compound & symmetry & method & remark & highest zone-center phonon frequency [cm⁻¹] \\
\hline
LiGdMnO$_{3}$ & Cmcm & r2SCAN+U & has imaginary modes; without LO-TO splitting & 612 \\
BaP10 & Cmc21 & r²SCAN & without LO-TO splitting & 484 \\
CaCrO$_{4}$ & Cmcm & r²SCAN & without LO-TO splitting & 1009 \\
Ba3Co3(TeO6)(PO4)2 & P321 & r2SCAN+U & without LO-TO splitting & 1063 \\
La$_{2}$OSe$_{2}$ & P2$_{1}$/c & r²SCAN & without LO-TO splitting & 413 \\
Sr$_{3}$GeTe$_{4}$ & Pmn2$_{1}$ & r2SCAN+rVV10 & without LO-TO splitting & 156 \\
Be$_{2}$TeS & I$\bar{4}$2d & r²SCAN & without LO-TO splitting & 590 \\
GeAs4Se7 & P-3m1 & r2SCAN+rVV10 & has imaginary modes; without LO-TO splitting & 252 \\
VBr$_{3}$ & P$\bar{1}$ & r2SCAN+U+rVV10 & without LO-TO splitting & 300 \\
CaLaMo$_{2}$O$_{8}$ & I$\bar{4}$ & r2SCAN+U & without LO-TO splitting & 888 \\